VInO3 (R3c) was studied in TM (remark: doubtful: it includes the strain energy of another functional's geometry), where its energy of mixing from In2O3 and V2O3 in the R-3c structure equals 45.94 meV/atom.